CHGNet 0.3.0 (machine-learned potential) gives AsTe (Fm-3m, No. 225) (uniaxial [111] strain of +0.8%) an energy relative to the unstrained cell of 0.108 meV/atom and a uniaxial stress, positive in tension of 0.181 GPa.
SevenNet-0 (machine-learned potential) gives Nb4AsP3 (C2, No. 5) (ε_biax = +1.6% in the (001) plane) an energy relative to the unstrained cell of 6.653 meV/atom and a mean in-plane stress, positive in tension of 3.932 GPa.
SevenNet-l3i5+D3(BJ) (machine-learned potential) gives β-Sn3N4 (P63/m) (-1.5% uniaxial strain along [0001]) an energy relative to the unstrained cell of 2.343 meV/atom and a uniaxial stress, positive in tension of -2.982 GPa.
PET-OMAD-S (machine-learned potential) predicts that Ru3Sb4 (C2/m, No. 12) (uniaxial [010] strain of +0.75%) has an energy relative to the unstrained cell of 0.387 meV/atom and a uniaxial stress, positive in tension of 0.871 GPa.